Calculated properties

We ran HSE06 on Sn_Te[0] (next to 3 Sn) in SnMoTe4 (space group P-6m2) (24-atom cell) (remark: doubtful) and found that its mean density of states in a window of roughly ±0.4 eV centred on EF is 0.247 states/eV per atom.
When V_Pd[0] (12-fold site) in Pd5SnSe (space group P4/mmm) (28-atom cell) is calculated with WC, the mean density of states in a window of roughly ±0.4 eV centred on EF is 0.587 states/eV per atom.
We ran HSE06 on V_Nb[0] (next to 8 Nb) in TiNb3 (space group Fm-3m) (32-atom cell) and found that its mean density of states in a window of roughly ±0.4 eV centred on EF is 1.065 states/eV per atom.
When Mn substituting for Cu in Rh2CuSi (space group Fm-3m) (1 in 8) is calculated with r2SCAN, the mean density of states in a window of roughly ±0.4 eV centred on EF is 0.372 states/eV per atom, the spin polarization near the Fermi level is -0.98 %, the net μ_spin per cell is 5.226 μB and the maximum local spin moment is 3.930 μB.
We ran HSE12 on V_Al[0] in Sc3In2Al (space group P4/mmm) (24-atom cell) and found that its mean density of states in a window of roughly ±0.4 eV centred on EF is 0.535 states/eV per atom.
We ran r2SCAN on Sn_Ti (site 1 of 3) in Hf4Ti3CN6 (space group R3m) (8.33% Sn) and found that its mean density of states in a window of roughly ±0.4 eV centred on EF is 0.329 states/eV per atom.
We ran r2SCAN+SOC on V_Ge[0] in Sr2Pd3Ge (space group R-3m) (24-atom cell) and found that its mean density of states in a window of roughly ±0.4 eV centred on EF is 0.383 states/eV per atom.
When Ta_Nb in NbAu2 (space group P6/mmm) (1 in 9) is calculated with LDA (VWN), the mean density of states in a window of roughly ±0.4 eV centred on EF is 0.378 states/eV per atom.
We ran r2SCAN on La2Pt2SiGe3 (space group Amm2) and found that its mean density of states in a window of roughly ±0.4 eV centred on EF is 0.359 states/eV per atom and its mixing energy relative to LaPtSi2 and LaPtGe2 in the Cmcm structure is 25.07 meV/atom.
When H_i[0] in Ca2Pt3Zn (space group R-3m) (24-atom cell) is calculated with r2SCAN+SOC, the mean density of states in a window of roughly ±0.4 eV centred on EF is 0.336 states/eV per atom.
We ran HISS on V_In[0] (site 1 of 2) in ordered In0.625Ga0.375Te (space group I4/mmm) (32-atom cell) and found that its mean density of states in a window of roughly ±0.4 eV centred on EF is 0.322 states/eV per atom.
When CoRuNi4Cu6 (space group Cm) is calculated with HSE06, the mean density of states in a window of roughly ±0.4 eV centred on EF is 0.282 states/eV per atom, the spin polarization near the Fermi level is -11.46 % and the maximum local spin moment is 2.270 μB.
We ran rev-vdW-DF2 on TiIrGa5 (space group P4/mmm) and found that its mean density of states in a window of roughly ±0.4 eV centred on EF is 0.474 states/eV per atom.
We ran r2SCAN on Y5Ir2 (space group P-1) and found that its mean density of states in a window of roughly ±0.4 eV centred on EF is 0.937 states/eV per atom.
We ran r2SCAN on Zn_Al (site 1 of 4) in Co3Cu4Al7 (space group P4/mmm) (7.14% Zn) and found that its mean density of states in a window of roughly ±0.4 eV centred on EF is 0.255 states/eV per atom, its spin polarization near the Fermi level is 17.33 % and its maximum local spin moment is 0.854 μB.
We ran HSE12s on O_C in ZrTaAlC (space group P63mc) (25% O) and found that its mean density of states in a window of roughly ±0.4 eV centred on EF is 0.263 states/eV per atom.